DFT results

According to r2SCAN, a Zn atom (bonded to 4 O; 3.47 Å from the defect) at an O vacancy holding two H (charge 0; as two H on metals; the missing O was bonded to 1 In and 2 Ga; nearest metals Ga at 1.6 Å, In at 2.2 Å, Ga at 2.5 Å, Zn at 2.9 Å and Ga at 3.6 Å) in low-density a-InGaZnO4 (ρ = 5.53 g/cm³) (remark: not checked against measurements; a learned potential made the glass; with the core hole its sign may differ) has an initial-state Zn 1s binding-energy shift (relative to its element's mean in the defect-free film) of -0.23 eV and an initial-state Zn 1s binding-energy shift (relative to the same atom without the defect) of 0.04 eV.